{"formula": "Nb6CoAl2", "sg": "P-62m", "xc": "r²SCAN", "Nb–Co nearest-neighbor distance [Å]": 2.47, "Nb–Al nearest-neighbor distance [Å]": 2.75}
{"formula": "Ag₂Ca₃", "sg": "No. 127", "xc": "r²SCAN", "unscreened free-electron (Drude) plasma energy [eV]": 3.95, "minimum principal-axis bare plasma energy ħω_p,min [eV]": 3.80, "lowest bulk plasmon energy [eV]": 4.02, "energy width of the transparent range above the plasmon [eV]": 0.00, "plasmonic FOM (−Re ε/Im ε) at 633 nm": 1.7, "solar energy absorption of an opaque layer [%]": 25}
{"formula": "Fe₃OF₅", "sg": "No. 12", "xc": "r²SCAN+U", "magnetic moment at the O site [Bohr magnetons]": 0.28}
{"formula": "RhYBC", "sg": "No. 129", "xc": "r²SCAN", "CIE L*": 73, "a*": 1, "colour coordinate b*": -1, "CIELAB chroma C*": 2}
{"formula": "Mn₃Cr₂Ti", "sg": "No. 123", "xc": "r²SCAN", "atomic volume [A^3/atom]": 14}
{"formula": "Pb₃RaSe₄", "sg": "No. 65", "xc": "r²SCAN+rVV10", "average volume of radium atoms by Bader partitioning [Å3]": 30.4, "average volume of lead atoms by Bader partitioning [Å3]": 26.9, "average volume of selenium atoms by Bader partitioning [Å3]": 35.1}
{"formula": "AgCu₆", "sg": "No. 139", "xc": "r²SCAN", "bulk modulus K [GPa]": 150}
{"formula": "MnNiO₂F₂", "sg": "No. 13", "xc": "r²SCAN+U", "T_N [K]": 59, "MFA critical temperature T_c [K]": 122, "Curie–Weiss temperature [K]": -34}